Calculated properties

According to HSE06 hybrid DFT, CoAu2CuSn4 in P3m1 has a calculated band-gap energy of 0.00 eV.
At the MGGAC level, YNiGe in P63/mmc shows a calculated band-gap energy of 0.00 eV.
According to optB88-vdW, Sr$_2$TiPtO$_6$ in Fm$\bar{3}$m, #225 has a calculated band-gap energy of 1.08 eV.
According to DFT (PBEsol), Hf$_4$CoSe$_8$ in C2/m, #12 has a calculated band-gap energy of 0.00 eV.
At the PBEsol+DMFT level, MnCo$_2$Al in P4/mmm, #123 shows a calculated band-gap energy of 0.00 eV.
According to HSE12, Pb$_2$Hg$_2$SSe$_3$ in P3m1, #156 has a calculated band-gap energy of 1.24 eV.
According to HSE06 hybrid DFT, NbMo$_3$SSe$_7$ in P3m1, #156 (biaxial ε$_∥$ = +1.6%, (0001) plane) has a calculated band-gap energy of 0.00 eV.
According to DFT-LDA, CaRh$_3$Ge$_2$ in P6/mmm, #191 (-2% strain applied along the [0001] axis) has a calculated band-gap energy of 0.00 eV.
According to HISS, Ba$_2$SrFe$_3$O$_9$ in P$\bar{3}$m1, #164 has a calculated band-gap energy of 0.00 eV.
At the rVV10 level, Ta$_2$Se$_5$ in Pmmn, #59 shows a calculated band-gap energy of 0.56 eV.
At the r²SCAN+D3(BJ) level, C$_3$H$_{12}$GaN in R3m, #160 shows a calculated band-gap energy of 6.06 eV.
At the GW (G0W0 from r²SCAN) level, K$_2$S$_3$ in Cmc2$_1$, #36 (+1.6% strain applied along the [100] axis) shows a calculated band-gap energy of 3.22 eV.
At the evGW0@r²SCAN level, HgCr$_2$O$_4$ in I4$_1$/amd, #141 (biaxial ε$_∥$ = -2%, (100) plane) shows a calculated band-gap energy of 1.84 eV.
According to r2SCAN meta-GGA, CaBiF$_6$ in P3, #143 has a calculated band-gap energy of 0.00 eV.
According to MS1, LaCd$_2$SiN in Cmcm, #63 has a calculated band-gap energy of 0.00 eV.
At the r²SCAN+rVV10 level, Mo (-2.4% strain applied along the [001] axis) shows a calculated band-gap energy of 0.00 eV. Measurements on unstrained Mo (Im-3m) find a band gap of 0 eV (a metal, no gap).
According to B3LYP, Ag$_5$FCl$_4$ in I4/mmm, #139 has a calculated band-gap energy of 2.14 eV.
At the r2SCAN meta-GGA level, M-type LuTaO$_4$ (biaxial ε$_∥$ = +2%, (100) plane) shows a calculated band-gap energy of 4.54 eV.
At the r2SCAN meta-GGA level, V$_2$OF$_5$ in C2, #5 (remark: doubtful: the run may have ended in a false, metastable or unconverged electronic or spin state) shows a calculated band-gap energy of 0.00 eV.
According to r2SCAN meta-GGA, In2Sn7 in P-31m has a calculated band-gap energy of 0.00 eV.
At the N12 level, Cd3ZnS3Te in P3m1 (+2% uniaxial strain along [11-20], other dimensions held) shows a calculated band-gap energy of 0.00 eV.
According to PBEsol+DMFT, Rh$_2$Al$_2$Sn in P$\bar{3}$m1, #164 has a calculated band-gap energy of 0.00 eV.
At the HSEsol level, Pd$_3$Ni$_3$Ag$_2$AuSn$_6$ in R3, #146 (biaxial ε$_∥$ = -1%, (10$\bar{1}$0) plane) shows a calculated band-gap energy of 0.00 eV.
According to DFT (PBEsol), Sc$_5$Ag$_4$Cd in P4/mmm, #123 has a calculated band-gap energy of 0.00 eV.